First-principles data

Within harmonic transition-state theory on RPBE//rev-vdW-DF2, the reaction Ru(chd)(CO)3* → Ru(cyclo[CH2CHCHCHCHCH])(CO)3* + H* on Al-terminated RuAl(100) precovered with 6.2 CH3 per nm² (1.61 nm² cell, chd: 1,3-cyclohexadiene) (remark: the barrier may be too high, as the path starts above the reactants' lowest state; may be too fast, as any rise to the separated fragments isn't counted) is found to have a log10 of the reactive sticking probability at 300 °C, assuming no blocking by the layer of -49.9.
The sulfur–tin complex (S_{Si}–Sn_{Si}) in diamond cubic Si in Fd3̄m (charge +1, spin 1/2, about C3v symmetry, nucleus: Sn with 3 Si at 2.53 Å and 1 S at 2.65 Å, part of the defect, 4.03 Å from the atom with the most spin) was studied in r²SCAN on HSE06 geometries (remark: probably depends on the cell's size), where its net unpaired spin inside the atomic Voronoi polyhedron equals 0.059 electrons.
Gallium on the beryllium site (Ga_{Be}) in α-BeO (charge +1) was studied in HSE06 (partly with r²SCAN force constants) + T-matrix (remark: not checked against measurements; the defect's scattering is probably a little low; a charged defect's resonance can depend on the cell's size), where its lowest phonon scattering resonance frequency (sharp or broad) from phase-shift analysis equals 5.2 THz.
An added F atom (bonded to 1 Hf at 1.94 Å; 0.5 Å into the amorphous HfO2 from the interface) at an O vacancy with added F (charge +1; 0.5 Å into the amorphous HfO2 from the interface) in a stack of monolayer WSe₂ capped with amorphous HfO₂ was studied in HSE06 on HSE06+D3(BJ) geometries (remark: one small model of the interface; includes a wider rearrangement of the stack; atoms move off their sites), where its ground-state IAO charge of F equals -0.53 e.
Within GGA-PBEsol, Zr in bcc Mo (lattice diffusion) (remark: the same calculation in r2SCAN missed its lab check) is found to have a migration barrier of the Zr_Mo–V_Mo complex of 1.35 eV.
An O atom (bonded to 1 In and 3 Zn; 3.48 Å from the defect) at an O vacancy holding one H (charge -1; as H on metal; the missing O was bonded to 4 Zn; nearest metals Zn at 1.7 Å, Zn at 1.7 Å, Zn at 1.9 Å, Zn at 2.3 Å and Zn at 3.2 Å) in a-InZnO (In:Zn = 1:2) was studied in r²SCAN (remark: such values missed their lab check; a learned potential made the glass; it may ionize in a larger cell; metals trap two of the electrons, and in HSE06 such forms are almost never as stable as charge +1), where its ¹⁷O quadrupole coupling C_Q (eQV_zz/h) equals 4.79 MHz and its EFG asymmetry parameter η equals 0.17.
Ni(dmap)2 adsorbed on Al/Ni-terminated NiAl(110) precovered with 12.2 Al per nm² (1.64 nm² cell, dmap: 1-dimethylamino-2-propoxide) was studied in RPBE//rev-vdW-DF2 (remark: the same calculation in rev-vdW-DF2 missed its lab check on clean surfaces), where its adsorption energy ΔE_ads (exothermic negative) equals -0.55 eV and its adsorption energy difference from the bare surface (positive if weaker) equals -0.26 eV.
Within r²SCAN+rVV10, the reaction O-H* + O-Y(C5H5)2* → (O)2Y(C5H5)* + CpH (later ligand exchange; following O-H* + YCp3 → O-Y(C5H5)2* + CpH; the grafted Y is bonded to one O and one OH of the surface) on hydroxylated bixbyite Y2O3(111), with 3.1 bridging OH per nm² (1.94 nm² cell) is found to have a zero-point correction to the activation barrier of -0.08 eV and a zero-point energy correction to the reaction energy to the separated products of -0.04 eV.
The carbon–vacancy complex (C_{Si}–V_{O}) in α-quartz SiO₂ (net spin 0 μB at charge 0 and 1 μB at charge -1, in a metastable form at charge -1) was studied in HISS (remark: this method missed its lab check), where its trap level E_t − E_v (−/0) equals 8.17 eV and its trap depth E_c − E_t (−/0) equals 0.81 eV.
a free-standing (001) film of 6 cation layers cut from polar orthorhombic (Pca21) ZrO2 (polar axis c, 1×2 cell, with 2 × (OH⁻ added on the positive face and H⁺ added on the negative face), doped with 2 Nd for Zr and 1 O vacancy per 53 Å² cell, dopants in the outermost cation layer at the polarization's negative face) was studied in PBEsol on r²SCAN+rVV10 geometries (remark: the same calculation in r2SCAN+rVV10 missed its lab check; includes a rearrangement of a face with the dopants in the middle), where its segregation energy from the film center, negative if favorable equals -0.439 eV per Nd.
Ge diffusion in bulk hcp Ru was studied in r²SCAN (remark: this method missed its lab check), where its migration barrier of the Ge_Ru–V_Ru complex equals 2.06 eV.
wurtzite ZnO with Cd on 8.33% of the cation sites ((0001) film at 0% biaxial strain, one quasi-random Zn44Cd4O48 cell, single domain) was studied in r²SCAN+rVV10 (remark: not checked against measurements), where its e33 equals 1.37 C m⁻², its e31 equals -0.68 C m⁻², its e15 equals -0.54 C m⁻² and its e31,f equals -1.44 C m⁻².
Within LAK on r²SCAN geometries, hexagonal InN (P63mc) in which S substitutes for 2.78% of the N (dopant concentration 8.9×10²⁰ cm⁻³) (periodic array of neutral dopants, at the undoped r2SCAN lattice, no spin-orbit coupling) (remark: the same calculation in HSE06 missed its lab check) is found to have a calculated shift in bandgap energy from the undoped to the doped crystal (host-like band edges) of 0.036 eV.
an O vacancy near the interface of amorphous Al2O3 on monolayer WSe2 (3.8 Å into the amorphous Al2O3 from interface 2, at a site bonded to 3 Al) was studied in TASK (remark: one site in one model; a metastable level in HSE06; a nearby site is lower; a lower state of another sort isn't counted; the same calculation in HSE06 missed its lab check), where its thermodynamic charge transition level ε(+1/0) relative to the valence band maximum of monolayer WSe₂ equals 1.26 eV.
the surface reaction Si₃H₈* → SiH₃SiH₂SiH₂* + H* on silicon-terminated NiSi₂(111) precovered with 7.8 CO/nm² (1.15 nm² cell) was studied in rev-vdW-DF2 (remark: this method missed its lab check on clean surfaces' barriers; the layer has a lower arrangement that the search missed; the surface itself rearranges; counts from the reactant's rearranged layer; the top may be too high, as its layer is in a higher form than the reactant's; the layer is metastable; any barrier to entering the layer is left out), where its E_TS relative to the gas-phase reactant equals 0.14 eV.
Within rev-vdW-DF2, the reaction Al(C2H5)2(Cp)* → Al(C2H5)2* + (Cp)* on Al/Cu-terminated η2-CuAl(001) (axes b < c < a) (remark: this method missed its lab check) is found to have an E_TS relative to the gas-phase reactant of -1.35 eV.
Within rev-vdW-DF2, adsorbed CH₃CH₂I on Rh(111) with preadsorbed F at 9.9 atoms/nm² (1.01 nm² cell) (remark: this method missed its lab check on clean surfaces) is found to have an adsorption energy ΔE_ads (exothermic negative) of -1.69 eV and an adsorption energy difference from the bare surface (positive if weaker) of -0.36 eV.
Within r²SCAN, a single F atom inserted into amorphous Cu₅₀Ta₅₀ (in one cell, at the most stable site, with nearby atoms Ta 2.11, Ta 2.15, Ta 2.24, Ta 2.57 Å away) (remark: a learned potential made the glass) is found to have a Bader atomic charge q(F) of -0.83 e, a F partial volume (approx.) of 9.1 Å^3 and a maximum host-atom displacement (Cu atom) of 0.93 angstrom.
Within r²SCAN+rVV10, a surface Zr atom (bonded to 6 O, and to O of the adsorbate; 1.1 Å below the adsorbate-free surface's top heavy atom) beside intact adsorbed N2O on bare m-ZrO₂(1̄11) surface (coverage 0.75 per nm²) is found to have a shortest Zr–O bond of 2.04 angstrom, a largest bonded Zr–O distance of 2.27 angstrom and a distance from surface Zr to the bonded O atom of the adsorbate of 2.54 angstrom.
The reaction Si-N + HBr → Si-Br + H-N of one molecule with one Si-N bond in hydrogenated silicon-rich silicon nitride (SRN, a-SiN:H, H atomic fraction 13%) represented by Si₅₂N₅₆H₁₆ (at one 1.73 Å bond picked as typical, with the attacked Si bonded to 1 H and 3 N, and the leaving N to 1 H and 2 Si at angles of 107° and 149° to the bond, in the product) was studied in r²SCAN+rVV10 (remark: the glass is a bond-switching model; the molecule falls apart with no barrier; the attacked bond doesn't fully break), where its QTAIM charge of the attacked Si center equals 2.92 e, its Bader charge q(N) of the leaving atom equals -1.75 e, its partial charge (Bader) on the molecule's Br equals -0.68 e and its QTAIM charge of the transferred H atom equals 0.46 e.
Within r²SCAN+rVV10, the added Al atom (originally bonded to 5 F) carrying 1 CF3COO (the surface has 1 F fewer) on defective α-AlF₃(011̄2) surface with one AlF₃ added as an ad-unit (1.92 nm² cell) (remark: a state may be metastable) is found to have a QTAIM charge of the Al atom of 2.64 e, a total Bader charge of the ligands of -0.86 e, a Δz(Al), outward positive of 0.31 angstrom, a shortest surface bond of the Al atom of 1.81 angstrom and a N_b(Al–surface), remaining of 3.
wurtzite-structure BeO with 50% of its cation sites occupied by Zn (stress-free, one quasi-random Be24Zn24O48 cell, lowest unconstrained path found for polarization reversal in 48 formula units) was studied in GGA-PBEsol (remark: not checked against measurements), where its polarization reversal barrier equals 52.9 meV per formula unit.
Within r²SCAN, an O atom (bonded to 3 In; to 4 In without the defect; 3.35 Å from the defect) at interstitial H (charge -1; as a hydroxyl; nearest metals In at 2.6 Å, In at 2.6 Å, In at 3.0 Å, In at 3.0 Å and Ga at 3.2 Å) in amorphous In-Ga oxide (In:Ga = 3:1) (remark: such values missed their lab check; a learned potential made the glass; it may ionize in a larger cell; metals trap two of the electrons, and in HSE06 such forms are almost never as stable as charge +1; includes a lasting rearrangement of the glass) is found to have a ¹⁷O quadrupole coupling C_Q (eQV_zz/h) of 5.20 MHz and an EFG asymmetry parameter η of 0.08.
A ruthenium interstitial defect (Ruᵢ) in corundum (Al₂O₃) (charge +3, spin 1/2, about C1 symmetry, nucleus: O with 3 Al at 1.86 to 2.11 Å and 1 Ru at 1.93 Å, 1.93 Å from the atom with the most spin) was studied in PBEsol on HSE06 geometries, where its isotropic hyperfine parameter a for ¹⁷O equals -3.61 MHz, its ¹⁷O anisotropic hfi parameter (A∥ − a)/2 equals -12.7 MHz, its ¹⁷O quadrupolar coupling constant C_Q equals -3.20 MHz and its net unpaired spin inside the atomic Voronoi polyhedron equals 0.077 electrons.